HSE06 hybrid DFT predicts that Bi in place of Ge or Si at the interface of Si0.5Ge0.5 on Ge(001) (1.55×10¹⁴ per cm²) (remark: the alloy is an ordered stand-in) has a segregation energy from bulk Ge of -0.08 eV, an interfacial segregation energy relative to bulk Si0.5Ge0.5 of 0.03 eV and a partitioning energy (bulk Si0.5Ge0.5 minus bulk Ge) of -0.11 eV. r2SCAN meta-GGA predicts that GdSi/AlAs(001) has an interfacial energy γ of 0.08 J/m^2. r2SCAN+rVV10 predicts that a P2_1 HfZrO4(001)/Fm-3m TiC(100) junction (remark: an idealized interface; this method failed its lab check) has a relaxed-ion inverse interface capacitance of 0.5 m²/F and a relaxed-ion EOT penalty of 0.2 Å. r2SCAN meta-GGA predicts that amorphous Ta2Zr2O9 on 4H-SiC (remark: a learned potential made the glass) has an insulator density of 6.254 g/cc and an electronic dielectric constant of the gate insulator of 4.120.